Mg3SSeTe (P3m1) was studied in GGA-PBE (remark: without LO-TO splitting), where its highest-frequency Γ mode without LO–TO splitting equals 352 cm⁻¹.
Within rev-vdW-DF2, AuInClBr (Amm2) is found to have a formation enthalpy of -0.53 eV atom⁻¹.
Within DFT-LDA, PtCu (Amm2) is found to have an electronic density of states near the Fermi level (within about 0.2 eV) of 0.814 states/eV per atom and a mean Fermi speed of 4.546 10⁵ m/s.
Within LDA+U, RuBi2FeO6 (C2/m) is found to have a computed VBM–CBM gap of 0.00 eV.